{"compound": "BaCuSn", "space_group": "Imm2", "method": "DFT (PBEsol)", "remark": "without LO-TO splitting", "highest Γ-point phonon frequency [1/cm]": 148}
{"compound": "ordered CdTe0.25Se0.75", "space_group": "P-43m", "method": "DFT (PBEsol)", "longitudinal sound velocity v_l (polycrystalline) [km/s]": 3.479, "polycrystalline transverse sound velocity [km/s]": 1.613, "Θ_D (elastic) [K]": 174.7}
{"compound": "KCdSbI5Br", "space_group": "P1", "method": "optB88-vdW", "mean atomic volume [Å³ per atom]": 42}
{"compound": "BeZn3SeS3", "space_group": "Pmm2", "method": "vdW-DF3-opt2", "mean atomic volume [Å³ per atom]": 19}
{"compound": "HfZrNiS4", "space_group": "Cm", "system": "+2% biaxial strain in the (001) plane, other dimensions held", "method": "PET-OMat-S+D3(BJ) (machine-learned potential)", "remark": "without LO-TO splitting", "highest Γ-point phonon frequency [1/cm]": 378}
{"compound": "HgZn7S6Te2", "space_group": "P3m1", "system": "(0001) in-plane biaxial strain of +3%", "method": "DFT-LDA", "remark": "doubtful: the gap is so narrow that the bands may be crossed or inverted", "calculated direct gap E_g,dir [eV]": 0.052}
{"compound": "Ta2MoNi", "space_group": "P4/mmm", "method": "MACE-MPA-0 (machine-learned potential)", "B_0 [GPa]": 184}
{"compound": "ScYN2", "space_group": "Cmmm", "method": "HSE06 hybrid DFT", "calculated band-gap energy [eV]": 1.0}
{"compound": "InSbO3", "space_group": "R3m", "method": "SevenNet-0 (machine-learned potential)", "ΔE_f [eV atom⁻¹]": -1.4}
{"compound": "Nb5Pb", "space_group": "Cmmm", "method": "MACE-MPA-0 (machine-learned potential)", "VRH shear modulus G [GPa]": 48.87, "Young's modulus E in the Hill approximation [GPa]": 134.0, "ν_VRH": 0.371, "longitudinal sound velocity v_l (polycrystalline) [km/s]": 4.944, "polycrystalline transverse sound velocity [km/s]": 2.238, "Θ_D (elastic) [K]": 281.3}
{"compound": "V4WC4", "space_group": "I4/m", "method": "GFN1-xTB (tight binding)", "stiffness matrix element C44 [GPa]": 105.6, "ν_VRH": 0.256, "longitudinal sound velocity v_l (polycrystalline) [km/s]": 6.558, "polycrystalline transverse sound velocity [km/s]": 3.755, "Θ_D (elastic) [K]": 591.0}
{"compound": "Li3GdAs2", "space_group": "P-3m1", "method": "r2SCAN meta-GGA", "mean atomic volume [Å³ per atom]": 18}